Calculated properties

Calculations on Hg1 S2 Zn1 [P3m1] with SevenNet-0 (machine-learned potential) (remark: without LO-TO splitting) yield a highest optical phonon frequency at Γ of 290 cm-1.
Calculations on Ga1 O3 Sc1 [C2/m] with MACE-MPA-0+D3(BJ) (machine-learned potential) (remark: without LO-TO splitting) yield a highest optical phonon frequency at Γ of 700 cm-1.
Calculations on Mg1 O2 Pt1 [R-3m] with MACE-MPA-0 (machine-learned potential) (remark: without LO-TO splitting) yield a highest optical phonon frequency at Γ of 568 cm-1.
Calculations on C1 Nb1 Ta1 [P3m1] with PET-MAD-S 1.6 (machine-learned potential) (remark: without LO-TO splitting) yield a highest optical phonon frequency at Γ of 603 cm-1.
With PET-MAD-S 1.6 (machine-learned potential), we obtain for RhCuAl4 [I422] (remark: without LO-TO splitting) a highest optical phonon frequency at Γ of 355 cm-1.
Calculations on C3 Nb1 Ta1 Ti1 [I4mm] with MACE-MPA-0 (machine-learned potential) (remark: without LO-TO splitting) yield a highest optical phonon frequency at Γ of 658 cm-1.
Calculations on C1 Mo2 N1 Ta2 [I-4m2] with SevenNet-l3i5 (machine-learned potential) (remark: without LO-TO splitting) yield a highest optical phonon frequency at Γ of 642 cm-1.
With PBE, we obtain for Mg3NP [Pnma] (remark: without LO-TO splitting) a highest optical phonon frequency at Γ of 571 cm-1.
With PBEsol, we obtain for MoGeSi [I4mm] (remark: without LO-TO splitting) a highest optical phonon frequency at Γ of 365 cm-1.
Calculations on Ge3 Si2 Sn1 [Imm2] with PBEsol (remark: without LO-TO splitting) yield a highest optical phonon frequency at Γ of 397 cm-1.
With MACE-MPA-0 (machine-learned potential), we obtain for Co1 Fe2 Ni2 [I4/mmm] (remark: without LO-TO splitting) a highest optical phonon frequency at Γ of 230 cm-1.
With MACE-MPA-0 (machine-learned potential), we obtain for Ge2 Hf1 Ti1 [Amm2] (remark: doubtful; without LO-TO splitting) a highest optical phonon frequency at Γ of 261 cm-1.
Calculations on Ga3 Se1 Te2 [Cm] with MACE-MPA-0+D3(BJ) (machine-learned potential) (remark: without LO-TO splitting) yield a highest optical phonon frequency at Γ of 253 cm-1.
With MACE-MPA-0 (machine-learned potential), we obtain for Ge2 Nb1 Si2 W1 [Amm2] (remark: without LO-TO splitting) a highest optical phonon frequency at Γ of 330 cm-1.
With MACE-MPA-0 (machine-learned potential), we obtain for Fe1 Ni2 Pt2 [R-3m] (remark: without LO-TO splitting) a highest optical phonon frequency at Γ of 268 cm-1.
With PET-MAD-S 1.6 (machine-learned potential), we obtain for Ga3PAsSb [Cm] (remark: without LO-TO splitting) a highest optical phonon frequency at Γ of 345 cm-1.
Calculations on Nb4CN2 [I4/mmm] with PET-OMAD-S (machine-learned potential) (remark: without LO-TO splitting) yield a highest optical phonon frequency at Γ of 696 cm-1.
Calculations on Cd1 Hg1 Se1 Te1 [P3m1] with SevenNet-0 (machine-learned potential) (remark: without LO-TO splitting) yield a highest optical phonon frequency at Γ of 155 cm-1.
With LDA, we obtain for Al1 Ga4 P5 [R3m] (remark: without LO-TO splitting) a highest optical phonon frequency at Γ of 456 cm-1.
With PET-MAD-S 1.6 (machine-learned potential), we obtain for CaZrGa2Pb2 [Amm2] (remark: without LO-TO splitting) a highest optical phonon frequency at Γ of 202 cm-1.
Calculations on Ca1 Cd1 I4 [P2/m] with PBE+D3(BJ) (remark: without LO-TO splitting) yield a highest optical phonon frequency at Γ of 203 cm-1.
Calculations on a freestanding sheet of BN (boron nitride) [P-6m2] (N = 4 layers) with rev-vdW-DF2 (remark: without LO-TO splitting) yield a highest optical phonon frequency at Γ of 1345 cm-1.
Calculations on HfTiSi4 [Amm2] with PET-OMAD-S (machine-learned potential) (remark: without LO-TO splitting) yield a highest optical phonon frequency at Γ of 446 cm-1.
With rVV10, we obtain for Bi1 Ge1 In1 Te4 [R3m] (remark: without LO-TO splitting) a highest optical phonon frequency at Γ of 146 cm-1.